DFT results

Formula; Symmetry; Case; Method; Remark; Result
L12 TaCo3; Pm-3m; (311)-oriented surface, 6.5 Å slab; r2SCAN; -; work function 4.35 eV
Mg2PbS3; P-3m1; (11-20)-oriented surface, 5.7 Å slab; HISS; -; theoretical smallest direct gap 1.058 eV
LaAgSb2; P4/nmm; (100)-oriented surface, 8.8 Å slab; r2SCAN; doubtful; work function 3.85 eV
ordered WS1.5Se0.5; P21/m; freestanding sheet, 2-layer stack; rSCAN; -; electron affinity 3.74 eV
Ti3Rh2Pt2; C2/m; aluminum-for-platinum substitution (Al_{Pt}), 1 out of 8; BEEF-vdW; doubtful: it includes the strain energy of another functional's geometry; substitution energy 0.42 eV
CdAl2Te4; P-42m; germanium-for-aluminum substitution (Ge_{Al}), 1 out of 8; HSE06; -; substitution energy 1.96 eV
Ga4Se3S; Cm; -; GW (G₀W₀@PBEsol); -; theoretical band gap 1.69 eV
Ta2IrAl3; P63/mmc; -; r2SCAN; -; "lattice constant a 5.130 Å; lattice constant c 8.028 Å"
TiNi4; I4/m; (110)-oriented surface, 15.9 Å slab; HSE06; -; theoretical band gap 0.00 eV
VCr2Pt8; Immm; (001)-oriented surface, 17.3 Å slab; LDA; -; net moment 0.50 μB per atom
ordered In0.2Ga0.8As0.2Sb0.8; R3m; neutral arsenic-on-antimony antisite (As_{Sb}) (site 4 of 4), 30-atom supercell, referenced to the pure elements; rMS-RPBEl; doubtful: it includes the strain energy of another functional's geometry; defect formation energy -0.27 eV
Ba2As; Fm-3m; (110) surface, 16.4 Å film; WC; -; density of states within about 0.2 eV of the Fermi level 0.912 states/eV per atom
ordered Hf0.75Zr0.25O2; Pm; fluorine-for-oxygen substitution (F_{O}) (site 2 of 8), 1 out of 16; PBEsol; -; substitution energy 1.13 eV
Zr4N5; I4/m; (100) surface, 10.8 Å film; HSE06; doubtful: it includes the strain energy of another functional's geometry; surface energy 1.38 J/m²
Y2CoSi2; C2/m; -; r2SCAN; -; energy of formation -0.79 eV per atom
CoNi5Zn6; Cmmm; (010)-oriented surface, 17.4 Å slab; r2SCAN; -; work function 4.73 eV